Calculations on a-InGaZnO4:O_i (site forming a peroxide O–O dimer in charge state 0, first O bound to In (2.16 Å) and In (2.40 Å), second to Ga (1.86 Å) and In (2.24 Å)) with HSE06 (relaxed in HSE06) (remark: a learned potential made the glass; not checked against measurements, and a related check on crystals missed; one site in one model) yield an effective correlation energy U of -0.53 eV.